Be on W's site in WO3 (P21/c) was studied in r2SCAN, where its unpaired electrons (charge +2) equals 0.0, its unpaired electrons (charge +1) equals 1, its unpaired electrons (charge 0) equals 0.0 and its unpaired electrons (charge -4) equals 0.0. Within HSE06 on r2SCAN+rVV10 geometries, (Al, H)-codoped Hf₀.₅Zr₀.₅O₂ in the antipolar Pbca structure (3.12% cation and 1.56% anion substitution, respectively) (relaxed lattice parameters and positions (zero stress), one Zr₁₆Hf₁₅AlO₆₃H SQS, no configurational averaging) (remark: not checked against measurements) is found to have an energy relative to the polar Pca21 phase of -2.5 meV per formula unit. A Hf atom (bonded to 5 O at 1.98 to 2.19 Å; 2.1 Å from the defect's centre; 3.0 Å into the amorphous HfO2 from the interface) at an O vacancy (charge +1; spin moment 1 μB; 3.2 Å into the amorphous HfO2 from the interface) in a stack of HfO₂ on (001) silicon was studied in HSE06 (remark: one small model of the interface), where its intrinsic-atomic-orbital (IAO) charge of Hf (ground state) equals 1.41 e. Within r2SCAN+rVV10, one CO2 molecule in Si₃₀B₈O₇₂ model of borosilicate glass with four B for every 15 Si (guest stationary in the most stable position of one cell, its centre 3.32 Å from the nearest atom of the empty glass, nearest guest–host pair O–O at 3.08 Å) (remark: the glass is a bond-switching model) is found to have a Bader charge of the molecule of -0.01 e, a longest bond length in the molecule of 1.170 Å, a largest displacement of an atom of the glass of 0.09 Å and a strain energy of the glass of 0.01 eV. Within HISS, an H interstitial near where Al₂O₃ meets the (110) face of In₀.₅Ga₀.₅As (0.3 Å into the amorphous Al2O3 from interface 2, the lower (110) face of In0.5Ga0.5As against Al2O3, bonded to 1 As at charge +1, bonded to 1 Al + 1 Ga at charge -1, Fermi level at the VBM of In0.5Ga0.5As, against H2 molecules) (remark: one site in one model; not checked against measurements) is found to have a formation energy (charge +1) of -0.68 eV. cubic ruthenium (Fm3̄m) ([112̄] shear on (111) at fixed hydrostatic p = 8 GPa, other σ_ij relaxed, σ and ε taken with respect to the unsheared state at p) was studied in RPBE (remark: past the first instability in r2SCAN), where its true shear stress (at 10.5% shear strain) equals 15.1 GPa, its true shear stress (at 14% shear strain) equals 19.1 GPa, its true shear stress (at 17.5% shear strain) equals 21.8 GPa, its true shear stress (at 21% shear strain) equals 23.0 GPa and its true shear stress (at 24.5% shear strain) equals 22.2 GPa. Si on Ga's site with added H near the interface of Al2SiO5 on GaN(0001) (3.5 Å into the GaN from interface 1, the Ga face, (0001), of GaN against Al2SiO5) was studied in r2SCAN (remark: one site in one model; the passivant doesn't stay bonded at the defect; not checked against measurements), where its binding energy (positive if bound) relative to interstitial H 5.1 Å into the GaN (Fermi level at the VBM of GaN) equals -0.17 eV and its binding energy (positive if bound) relative to interstitial H 5.1 Å into the GaN (Fermi level at mid-gap of GaN) equals -0.17 eV. Within ωB97M-V/SMD//B3LYP-D4, the wet-etch step in which aqueous F⁻ breaks the Sn-O bond of the SnO₂ cluster model SnF₃-OSn(OH)₃ (3 added explicit waters, c(etchant) = 1 mol/L, via initial addition of the new group to the metal) (remark: this method missed its lab check; includes the metal's uptake of water; the metal may hold too few waters; forms with a further bridge, which can be much lower, were left out) is found to have an electronic energy of the reactant complex relative to the separated reactants of -249.9 kJ/mol, an electronic energy of the first transition state relative to the separated reactants (Sn-F forms and H transfer) of -204.7 kJ/mol, an electronic energy of the intermediate relative to the separated reactants (with the bond whole and a new group other than water on the metal) of -299.4 kJ/mol and an electronic energy of the product complex relative to the separated reactants of -262.4 kJ/mol. Ge on Y's site next to interstitial H in cubic Y2O3 (Ia-3) (charge +1, spin 1/2, on the Y site with 6 O at a mean 2.28 Å, about C1 symmetry, nucleus: O with 1 H at 0.98 Å and 3 Y at 2.25 to 2.38 Å, 3.07 Å from the atom with the most spin) was studied in r2SCAN on HSE06 geometries (remark: this charge is never the stable one; in a test radical the isotropic part was over 25% off the all-electron value), where its isotropic ¹⁷O hyperfine coupling a equals -36.9 MHz and its axial ¹⁷O hyperfine coupling b (A∥ = a + 2b) equals -11.0 MHz. interstitial H in non-crystalline In-Ga oxide of metal ratio In:Ga = 1:1 (sample average) was studied in HSE06 (relaxed in HSE06) + transition-state theory with r2SCAN prefactors (remark: a learned potential made the glass; the activation energy is too high, to judge by measurements), where its log10 of the defect's diffusivity in cm²/s (charge +1, at 100 °C) equals -19.5 and its log10 of the defect's diffusivity in cm²/s (charge +1, at 200 °C) equals -15.6. Within harmonic transition-state theory on r2SCAN+rVV10//rev-vdW-DF2, RuCl₂(CO)₃* + H* → RuCl(CO)₃* + HCl* on Al-terminated RuAl(100) with a H precoverage of 13.0 per nm² (cell cross-section 1.07 nm^2) (remark: the same calculation in rev-vdW-DF2 missed its lab check on clean surfaces' barriers; the layer rearranges into a higher form than its reference, and a lower one may exist; it may split as it lands; only an estimate, as no saddle converged; may be too fast, as any rise to the separated fragments isn't counted) is found to have a log10 of the forward rate constant in s⁻¹ (200 °C, per site at unit coverages) of -13.7, a log10 of the forward rate constant in s⁻¹ (300 °C, per site at unit coverages) of -8.9 and a log10 of the forward rate constant in s⁻¹ (400 °C, per site at unit coverages) of -5.6. As(In) in indium phosphide (net charge +1, 1 unpaired e⁻, 1E20 defects/cc, free-carrier scattering omitted) was studied in HSE06 (partly with r2SCAN force constants) + T-matrix and Boltzmann transport (remark: the same calculation in r2SCAN missed its lab check on dopants that give free carriers; the defect's scattering is probably a little low; leaves out scattering by the defect's spin or reorientation; from a small supercell, whose images affect the defect strongly), where its lattice thermal conductivity at 300 K (with only the defect's force-constant change) equals 22.3 W/(m K). An H atom (of a hydroxyl; nearest O at 0.975 and 2.03 Å; its O has In at 2.10 Å (which has 5 O), Zn at 2.14 Å (4 O), Zn at 2.23 Å (4 O)) at interstitial H (charge +1; as a hydroxyl; nearest metals Zn at 2.3 Å, Zn at 2.6 Å, In at 2.7 Å, Ga at 2.7 Å and Zn at 2.7 Å) in amorphous InGaZnO4 (cooled at 270 K/ps) was studied in HSE06 on r2SCAN geometries (remark: such values missed their lab check, which had only other elements; a learned potential made the glass), where its quadrupole coupling C_Q of ²H equals 0.267 MHz and its field-gradient asymmetry η equals 0.07. Within B3LYP-D4/C-PCM, the first transition state in the aqueous oxidation of the Si-Si bond of SiF3-Si(GeH3)3 (a cluster model of SiGe) by peracetic acid (3 further explicit waters, etchant at 1 mol/L, multistep oxidation; at this point: Si-O forms and H transfer) is found to have a Si-Si distance (bond to the leaving group) of 2.332 Å, a magnitude of the imaginary frequency of 320 cm-1, a Si-O distance (forming bond) of 2.096 Å and an angle between the forming bond and the bond to the leaving group of 90 degrees. Within RPBE, V_Si on Si-terminated C11b MoSi₂(101) (lowest-energy termination, no surface reconstruction) (remark: the same calculation in r2SCAN missed its lab check on pure metals' adatoms; this ideal face wouldn't be stable in equilibrium) is found to have a migration barrier (along [010]) of 1.00 eV and a migration barrier (across [010]) of 1.35 eV. the aqueous reaction HOCl + SiH2(OH)(PH2) → HCl + SiH2(OH)(OPH2) (undissociated molecules at 1 mol/L in pure water, no explicit solvent) was studied in PBE0-D3(BJ)/SMD//B3LYP-D4 (remark: checked against only a few measurements), where its Gibbs energy of reaction at 25 °C equals -293.3 kJ/mol.